[HSE06-D3(BJ)//r2SCAN+rVV10] 4H-SiC(0001), with one H on each top Si atom, etch step (*C)3Si• + C2F6(g) → (*C)3SiF + CF3(CF2)(g) (the dangling bond taking F from C2F6), 0.98 nm² cell (remark: on the hexagonally stacked one of this polytype's two terraces): lowest unoccupied energy level of the slab relative to vacuum after the reaction step and removal of any gaseous product = -3.29 eV
[RPBE] migration of F interstitials along the (101) twin boundary in TiSi2 with the C54 structure, with a the shortest axis and c the longest (remark: not checked against measurements; some host atoms leave their sites in the lowest form): energy change on moving the defect from bulk TiSi2 to the boundary (negative if energetically favourable) = -0.29 eV
[LAK ΔSCF on r2SCAN geometries] a-In-Ga-O (cation ratio In:Ga = 1:5), O atom (of a hydroxyl; neighbours Ga at 1.84 Å (which has 4 O), In at 2.15 Å (6 O); H at 0.987 Å; 0.99 Å from the defect) at interstitial H (charge +1; as a hydroxyl; nearest metals Ga at 2.2 Å, Ga at 2.5 Å, In at 2.6 Å, Ga at 2.8 Å and Ga at 3.0 Å) (remark: a learned potential made the glass; without the cell's charged background, about 0.2 eV higher per unit of positive charge): O 1s chemical shift in binding energy, referenced to the average of all O sites in the defect-free film = 1.53 eV
[HSE] alpha-quartz SiO2 in P3221, As_{Si}-Hf_{Si} associate, in its lowest form at each charge (remark: not checked against measurements): lowest eigenvalue of the elastic dipole tensor in charge state +1, with the Fermi level at the VBM (positive for lattice expansion) = -2.5 eV, middle eigenvalue of the elastic dipole tensor, charge state +1, EF at the valence band maximum (positive for lattice expansion) = 3.6 eV, maximum eigenvalue of the elastic dipole tensor Pij for q = +1 and EF = E_VBM (positive = expansive) = 9.0 eV
[HSE06 on r2SCAN geometries] a-In-Ga-O (cation ratio In:Ga = 3:1), O atom (neighbours Ga at 1.89 Å (which has 4 O), Ga at 1.91 Å (3 O), In at 2.38 Å (6 O), In at 2.44 Å (7 O); 3.16 Å from the defect) at an O vacancy with one H 2.6 Å away (charge 0; as H on metal; the missing O was bonded to 2 In and 1 Ga; the metals nearest to the vacant site are Ga at 1.9 Å, In at 2.3 Å, In at 2.3 Å, Ga at 3.0 Å and In at 3.4 Å) (remark: not checked against measurements; a learned potential made the glass; this form is never the stable one in HSE06): one-third of the trace of the ¹⁷O hyperfine tensor = -39.9 MHz, ¹⁷O hyperfine tensor eigenvalue closest to zero = -29.7 MHz, principal value of A(¹⁷O) with the second-largest magnitude = -30.0 MHz, ¹⁷O hyperfine coupling Azz (largest-magnitude principal value) = -60.1 MHz
[HSE] rutile SnO2, Ta_{Sn}-Zn_{Sn} associate, charge +1, spin 1, about C1 symmetry, nucleus: Ta with 6 O at 1.86 to 2.09 Å, part of the defect, 4.9 Å from the atom with the most spin (remark: transition-metal guests' couplings missed their lab check; the isotropic part lacks core polarization; in a test radical the isotropic part was over 25% off the all-electron value): anisotropic hf constant b(¹⁸¹Ta) (defined by A∥ = a + 2b) = -0.07 MHz
[PBEsol on r2SCAN+rVV10 geometries] a free-standing (010) film of 6 cation layers cut from polar orthorhombic (Pca21) HfO2, polar axis c, 2×1 cell, bare, doped with 2 N for O and 1 O vacancy per 53 Å² cell, dopants in the outermost cation layer at the face with the higher vacuum level before doping (remark: not checked against measurements): energy to dissolve nitrogen, consuming NH3 and producing H2O = 2.403 eV per N, vacuum-level step of the doped film minus that of the undoped film (each as the originally higher-level face minus the other) = -0.31 eV
[CCSD(T)//ωB97X-D3(BJ)] gas-phase electron-impact dissociative ionization TiCl4(AsH3) + e⁻ → AsH3⁺ + TiCl4 + 2e⁻ (remark: not checked against measurements; some of this molecule's thresholds have a large triples correction): thermochemical onset at 0 K = 9.71 eV